Computed values

r2SCAN+rVV10 run on polar orthorhombic (Pca21) Hf0.5Zr0.5O2 with Ta on 12.5% of the cation sites and N on 6.25% of the anion sites, stress-free, one quasi-random Hf14Zr14Ta4O60N4 cell finished: mean Bader charge on Ta atoms = 2.93 e, mean Bader charge on Hf atoms = 2.72 e, mean Bader charge on Zr atoms = 2.68 e, mean Bader charge on O atoms = -1.35 e, mean Bader charge on N atoms = -1.63 e
r2SCAN+rVV10 run on tetragonal (P42/nmc) Hf0.5Zr0.5O2 with Ba on 3.12% of the cation sites and Ta on 6.25% of the cation sites, stress-free, one quasi-random Zr15Hf14Ta2BaO64 cell (remark: the tetragonal cell is distorted, and is tetragonal only on average) finished: mean Bader charge on Ta atoms = 3.00 e, mean Bader charge on Hf atoms = 2.73 e, mean Bader charge on Zr atoms = 2.69 e, mean Bader charge on Ba atoms = 1.54 e, mean Bader charge on O atoms = -1.35 e